- polar o-phase (Pca21) ZrO2 (001) film with 6 layers of metal ions and vacuum on both sides, polar axis [001], 1×2 slab with 2 OH⁻ added to the positively poled face and 2 H⁺ to the negatively poled face, 1 Zr replaced by Mg and 1 O removed per 53 Å² cell, Mg in the outermost cation layer of the negatively poled face: r2SCAN+rVV10 (remark: not checked against measurements; sensitive to the arrangement of H) E_vac offset change vs. undoped film (P+ face minus P− face) -1.05 eV
- clean Cu(100), one impact of a neutral 25 eV Ar atom, incidence: normal, aim offset: 0.1 Å from the highest Cu, impact parameters: 0.10 Å (Cu, top) and 1.69 Å (Cu, 1.8 Å below top), slab: 0 K: r2SCAN meta-GGA (remark: not checked against measurements; one trajectory, not a mean; too near zero to tell its sign) residual energy change ΔE (relaxed slab and departed species at rest minus unperturbed slab and free projectile) 0.00 eV
- monoclinic HfO2(001) hydroxylated to 7.6 bridged OH groups/nm², surface Hf atom (bonded to 6 O, and to O of the adsorbate; 1.0 Å below the adsorbate-free surface's top heavy atom) beside the adsorbed product of the step O-Hf(C5H5)(NMe2)2* + H2O → O-Hf(C5H5)(NMe2)(OH)* + HNMe2 (earlier: HfCp(NMe2)3 binds at O-H and loses NMe2 as HNMe2), surface coverage 0.95 nm⁻²: PBEsol ΔSCF on r2SCAN+rVV10 geometries (remark: its lab check passed, but had no case like this; the product may have lower forms; less sure for a transition metal in a compound) Hf 4f7/2 core-level shift with respect to the substrate line 0.04 eV
- amorphous oxide with a metal composition of In:Ga:Zn = 1:3:6, Ga atom (bonded to 5 O; 2.38 Å from the defect) at interstitial H (charge +1; as a hydroxyl; nearest metals Ga at 2.4 Å, Zn at 2.6 Å, Zn at 2.6 Å, Ga at 2.8 Å and Zn at 3.1 Å): r2SCAN meta-GGA (remark: such values missed their lab check; a learned potential made the glass) nuclear quadrupole coupling constant C_Q of ⁷¹Ga 8.4 MHz, asymmetry parameter of the nuclear quadrupole interaction 0.59
- diamond cubic silicon, complex formed by substitutional sulfur and substitutional gold, overall spin moment 2 μB when the defect charge is +1, 1 μB when it is 0: HSE06 hybrid DFT (remark: the spin is unsure; such barriers missed their lab check, and real ones can be far lower) Marcus activation energy for electron capture by the defect in charge state +1 0.33 eV, Marcus barrier for hole capture in charge state 0 0.21 eV
- non-crystalline InGaZnO4 formed by cooling at 270 kelvin per picosecond, O atom (bonded to 1 In, 1 Ga and 1 Zn; 2.76 Å from the defect) at an O vacancy with one H 3.6 Å away (charge -1; as H on metal; the missing O was bonded to 2 In and 1 Ga; the metals nearest to the vacant site are Zn at 1.5 Å, In at 1.9 Å, Zn at 2.1 Å, Zn at 2.6 Å and Ga at 3.0 Å): r2SCAN meta-GGA (remark: such values missed their lab check; a learned potential made the glass; metals trap two of the electrons, and in HSE06 such forms are almost never as stable as charge +1; includes a lasting rearrangement of the glass) NQCC C_Q for ¹⁷O 6.18 MHz, asymmetry parameter of the nuclear quadrupole interaction 0.07
- surface reaction HCHO(ads) → HCO(ads) + H(ads) on Ru(0001) precovered with 1.9 ethylcyclopentadienyl groups per nm², periodic surface cell of 1.59 square nanometres: RPBE//rev-vdW-DF2 barrier height from the adsorbed reactant to the transition state 0.12 eV
- clean Mo(110), ordered monolayer of the carboxylic acid C13H10O2 (R-COOH → RCOO* + ½ H2, R = biphenyl-4-yl): BEEF-vdW on rev-vdW-DF2 geometries (remark: not checked against measurements; a small difference, which magnifies errors; at one density or more, a carboxylate has bent over, and binds through its carbon too) grafting energy per additional molecule between grafting densities of 3.58 and 4.09 nm⁻² (negative = favourable) -1.5 eV
- 2H-WSe2:Cl (P63/mmc, [Cl] = 3.2×10²⁰ cm⁻³, 1% of Se sites), bulk layered host at its undoped r2SCAN+rVV10 lattice constants, regularly spaced neutral dopants, without spin-orbit effects: r2SCAN on r2SCAN+rVV10 geometries (remark: the same calculation in HSE06 missed its lab check) calculated band-gap change ΔEg for jellium electron doping of the pure host to the same carrier concentration -0.001 eV, Drude effective mass of the pure host with as many conduction electrons on a homogeneous positive background 0.544 m_e, unscreened ħω_p (undoped host, same electron count, jellium background) 0.904 eV
- trimolybdenum silicide (Pm-3n, No. 223), silver-for-molybdenum substitution: PBEsol on r2SCAN geometries (remark: not checked against measurements) Ag impurity formation energy, referenced to bulk Ag and bulk Mo 3.00 eV
- ordered Mg0.75Cd0.25Te (P-43m, No. 215), platinum-for-cadmium substitution, ordered alloy: r2SCAN+rVV10 (remark: the spin is unsure) number of singly occupied orbitals in the -1 charge state 1, number of singly occupied orbitals in the -2 charge state 0.0, μ_Pt in the PAW sphere at defect charge state q = -1 0.48 μB
- amorphous In-Ga oxide (In:Ga = 1:2), O atom (neighbours Ga at 1.82 Å (which has 4 O), In at 2.12 Å (6 O), In at 2.15 Å (6 O)), defect-free, quenched sample 6, 1 eV broadening, energy scale calibrated to ZnO's measured peak: r2SCAN with a full core hole (remark: such values missed their lab check; a learned potential made the glass) O K-edge absorption onset at a cross section of 0.25 Mb 531.76 eV, normalized first moment of the O K-edge XAS spectrum over 528–548 eV 538.82 eV, 1st peak energy in O K-XANES (of 4 peaks) 533.6 eV, position of the 2nd of 4 oxygen K-edge absorption peaks 537.8 eV, O K-edge photoabsorption peak location (no. 3 of 4) 541.2 eV, O K-edge XANES peak energy (peak 4 of 4) 543.5 eV
- SiHF2/Rh(100): r2SCAN+rVV10//rev-vdW-DF2 (remark: the same calculation in rev-vdW-DF2 missed its lab check) energy of formation from HF(g), SiH4(g) and H2(g) -3.98 eV
- molybdenum mononitride (Pnma, No. 62), bromine interstitial defect, Br kicks out one N and occupies its site, Br2 partial pressure of 1 bar, neglecting compound formation: RPBE on rescaled r2SCAN geometries (remark: not checked against measurements; the defect's cell may have distorted, which slightly raises its energy; the small cell strains the interstitial, raising its energy) log₁₀ ceq (dissolved Br atoms per host atom, T = 100 °C) -114.1, log₁₀ ceq (dissolved Br atoms per host atom, T = 400 °C) -65.6, log₁₀ ceq (dissolved Br atoms per host atom, T = 800 °C) -43.1
- amorphous SiO2 with 4.1 OH per nm², band of the Si-O stretch of OH bonded to Si (the higher in wavenumber of 2 such; one mode per cell) at the reacting site after the step O-H* + O-Hf(OH)3* → (O)2Hf(OH)2* + H2O (earlier: HfCl4 binds at O-H and loses Cl as HCl, then H2O replaces the grafted group's Cl with OH, releasing HCl (three times)), 1.5 nm² cell: rev-vdW-DF2 (remark: not checked against measurements; one small patch, and a learned potential made the glass; the product may have lower forms) infrared intensity per cell for polarization perpendicular to the surface 200 km/mol
- reaction WO2Cl2* → WOCl2* + O* on Si-terminated tetragonal WSi2(112) precovered with 4.0 N(CH3)2 per nm², periodic surface cell of 1.24 square nanometres: harmonic transition-state theory on r2SCAN+rVV10//rev-vdW-DF2 (remark: the same calculation in rev-vdW-DF2 missed its lab check on clean surfaces' barriers; the surface itself rearranges; the layer rearranges into a higher form than its reference, and a lower one may exist; may be too fast, as any rise to the separated fragments isn't counted) decadic logarithm of the forward rate coefficient in s⁻¹ at 200 °C 1.8, decadic logarithm of the forward rate coefficient in s⁻¹ at 300 °C 3.7, decadic logarithm of the forward rate coefficient in s⁻¹ at 400 °C 5.1
- reaction Ir(MeCp)(cod)* → Ir(cod)* + (MeCp)* on Ir(111) precovered with 7.4 O per nm², 1.61 nm² cell, cod: 1,5-cyclooctadiene: rev-vdW-DF2 (remark: this method missed its lab check on clean surfaces' barriers; includes a transfer of charge that depends on the cell, and is probably overstated; DFT didn't follow the whole path) barrier height from the adsorbed reactant to the transition state 1.43 eV
- SiIOCH(CH3)2(ads) → SiOCH(CH3)2(ads) + I(ads) on Ti5Si3(0001) with mixed Si/Ti termination: rev-vdW-DF2 (remark: not checked against measurements; the program warned about an electronic state) reaction energy at infinite separation of the adsorbed species -0.82 eV
- (0001) surface of β-Si3N4 bearing 6.0 NH2 and 6.0 NH per square nanometer, band of the scissor of NH2 bonded to Hf (mixed with the scissor of NH2 bonded to Hf and Si; 2 modes per cell) at the reacting site after the step N-H* + N-Hf(NH2)3* → (N)2Hf(NH2)2* + NH3 (earlier: HfCl4 binds at N-H and loses Cl as HCl, then NH3 replaces the grafted group's Cl with NH2, releasing HCl (three times)), slab model with a cell area of 1.5 nm²: DFT (PBEsol) (remark: such values missed their lab check in r2SCAN+rVV10; the product may have lower forms) intensity-weighted band centre (harmonic) 1467 cm^-1
- the first intermediate in the aqueous cleavage of the Si-Ge bond of SiH2(GeH3)-GeH3 (a cluster model of SiGe) by HF, 4 further explicit waters, etchant at 1 mol/L, associative path; at this point: adduct: ωB97M-V/SMD//B3LYP-D4 Si–Ge(leaving group) Wiberg bond index 0.76, IAO charge on the central Si atom 0.61 e, leaving Ge atom charge (IAO) 0.00 e, Wiberg bond order (WBO) of the new silicon–fluorine bond 0.31
- gas-phase ligand-exchange reaction TaH2(CH3O)3 + SiH4 → TaH3(CH3O)2 + SiH3OCH3: ωB97M-V//ωB97X-D3(BJ) (remark: not checked against measurements) heat of reaction ΔH at 298 K 55.2 kJ/mol, Gibbs free energy of reaction at 100 °C and 1 bar 43.0 kJ/mol, Gibbs free energy of reaction at 200 °C and 1 bar 39.8 kJ/mol, Gibbs free energy of reaction at 300 °C and 1 bar 36.6 kJ/mol, Gibbs free energy of reaction at 400 °C and 1 bar 33.4 kJ/mol
- amorphous Ga-Zn-O with Ga:Zn = 1:2, Zn atom (bonded to 4 O; 2.71 Å from the defect) at an O vacancy holding one H (charge -1; as H on metal; the missing O was bonded to 2 Ga and 1 Zn; nearest metals Zn at 1.8 Å, Ga at 1.9 Å, Ga at 2.1 Å, Zn at 2.7 Å and Ga at 3.4 Å): r2SCAN meta-GGA (remark: not checked against measurements; a learned potential made the glass; metals trap two of the electrons, and in HSE06 such forms are almost never as stable as charge +1; without the cell's charged background, about 0.2 eV higher per unit of positive charge; with the core hole its sign may differ) initial-state Zn 1s core-level binding energy shift relative to the Zn average in the defect-free film 0.00 eV, Zn 1s BE shift (initial state only, same atom, defective minus pristine) 0.12 eV
- amorphous In-Zn oxide (In:Zn = 1:1), In atom (bonded to 5 O; 2.95 Å from the defect) at interstitial H (charge +1; as a hydroxyl; nearest metals Zn at 2.3 Å, Zn at 2.3 Å, Zn at 2.6 Å, Zn at 2.9 Å and In at 3.0 Å): r2SCAN meta-GGA (remark: such values missed their lab check, which had only other elements; a learned potential made the glass; the sign means little, as η is near 1) quadrupole coupling constant C_Q of ¹¹⁵In 181 MHz, asymmetry parameter of the nuclear quadrupole interaction 0.91
- uncoated rutile-phase GeO2(110), ordered monolayer of the amine C4H11N (R-NH2 → RNH2*, R = butyl), areal density 2.8 nm⁻², 1-molecule supercell: BEEF-vdW on rev-vdW-DF2 geometries (remark: this kind of calculation missed its lab check; sensitive to the slab's thickness; such changes were mostly too negative) ΔΦ (vacuum level shift, no band bending) -2.79 eV
- Si0.5Ge0.5(100)-(2×1), with one Cl on each dimer atom, etch step (*Si)SiCl3 + *Ge-Cl → *Si-*Ge + SiCl4(g), where the two that stay were already bonded before the step (SiCl4 leaving, with a neighbour's Cl; once the site has reacted with 2 HCl), at the Si that starts bonded to Cl at 2.04, Cl at 2.04, Cl at 2.04 and Si at 2.38 Å, whose 2.38 Å bond breaks, 1.22 nm² cell: HSE06-D3(BJ)//r2SCAN+rVV10 (remark: includes the strain of a crowded layer; its k-points omit Γ, so the gap may be too wide; one random arrangement of the alloy) calculated HOMO–LUMO gap of the thin slab before the step, including surface states 2.07 eV, vacuum-aligned HOMO level of the starting slab -6.55 eV, E_LUMO (slab, before reaction, vs. vacuum) -4.48 eV, calculated band gap of the thin slab at the transition state, including surface states 1.72 eV
- fluorinated Ia-3 Y2O3(111) carrying 9.3 F per square nanometre, etch step *YF3 + HF(g) → *YF3-F + H (on 1 O), where F is shared with Y (HF splitting its H-F bond), lateral cell size: 1.94 nm²: r2SCAN+rVV10 (remark: the surface has many forms, and lower ones may exist) Y–F distance of the newly created bond at the product geometry 2.50 angstrom
- aqueous cleavage of the Si-Si bond of Si(OH)3-SiH2CH3 (a cluster model of carbon-doped silicon) by HF, 3 extra explicit H2O, [etchant] = 1 M, associative pathway: ωB97M-V/SMD//B3LYP-D4 (remark: this method missed its lab check) relative Gibbs energy of the pre-reactive complex (25 °C, separated reactants as zero) 21.9 kJ/mol, Gibbs free energy of the first transition state (Si-F bond formation) relative to the separated reactants at 25 °C 55.9 kJ/mol, Gibbs free energy of the intermediate (adduct) relative to the separated reactants at 25 °C 53.0 kJ/mol, relative Gibbs energy of TS2 at 25 °C (Si-Si bond cleavage and 3 H transfers, separated reactants = 0) 102.5 kJ/mol, G_rel of the product complex (25 °C, reference: infinitely separated reactants) -119.4 kJ/mol
- Re adatom on a free-standing 1H-MoTe2 monolayer containing a single top-layer Te vacancy: r2SCAN+rVV10 (remark: this method missed its lab check; the top is a crossing of two electronic states) energy at the penetration transition state, referenced to the free atom -1.39 eV, transition-state energy for passing through the sheet, relative to bulk Re 6.57 eV, relative energy of the pass-through transition state (zero: adatom on pristine sheet) 0.09 eV
- perovskite-type SrHfO3 in which cerium replaces 1 of the hafnium atoms in 8 formula units, P-1 symmetry, under stress-free conditions: r2SCAN+rVV10 (remark: not checked against measurements) O contribution to the valence band maximum 0.83, Ce contribution to the valence band maximum 0.12, normalised weight w_Ce at the conduction band edge 0.99
- GaN(0001) with OH on 75% and H2O on 25% of the top-layer Ga atoms, reaction O-H* + TiCl4 → O-TiCl3* + HCl (first ligand exchange), 1.05 nm² simulation cell: HSE06-D3(BJ)//r2SCAN+rVV10 (remark: not checked against measurements; other bonds change too; the polar slab has an unscreened field) E_ads of the unreacted molecule (negative = bound) -1.77 eV, energy of the separated products relative to the separated reactants -1.23 eV, reaction energy from separated reactants to adsorbed products, before desorption -1.83 eV, product desorption energy 0.60 eV
- the aqueous equilibrium [Hg(C3H4N2)(H2O)5]²⁺ + C3H4N2 ⇌ [Hg(C3H4N2)2(H2O)2]²⁺ + 3 H2O, ligand, in any protonation state: pyrazole: LC-ωPBE-D3(BJ)/SMD//B3LYP-D4 with no outer waters (remark: the same calculation in ωB97M-V/SMD missed its lab check; the method's mean absolute error on like measurements is 10.4 log units) log10 of the association constant at 25 °C 11.0
- amorphous Ga2O3, Ga atom (bonded to 4 O; 3.43 Å from the defect) at an O vacancy holding one H (charge -1; as H on metal; the missing O was bonded to 3 Ga; nearest metals Ga at 1.4 Å, Ga at 1.7 Å, Ga at 2.1 Å, Ga at 3.1 Å and Ga at 3.5 Å): LAK on r2SCAN geometries (remark: such values missed their lab check; a learned potential made the glass; metals trap two of the electrons) nuclear quadrupole coupling constant C_Q of ⁷¹Ga 9.6 MHz